Simulation summary

## intermetallic BaPtCuZn in R3m
PBEsol+SOC results
mean density of states in a window of roughly ±0.2 eV centred on EF: 0.457 states/eV per atom

## Hf3SSe4Te in P3m1, -0.5% axial strain in the [11-20] direction
LDA+SOC results
mean density of states in a window of roughly ±0.2 eV centred on EF: 0.188 states/eV per atom

## intermetallic FeMg2 in Cmcm
LDA results
mean density of states in a window of roughly ±0.2 eV centred on EF: 0.598 states/eV per atom
spin polarisation near the Fermi level: -38.11 %
maximum site-projected spin moment: 2.365 μ_B

## silver indium telluride (AgInTe2) in P3m1
HSE06 results
mean density of states in a window of roughly ±0.2 eV centred on EF: 0.073 states/eV per atom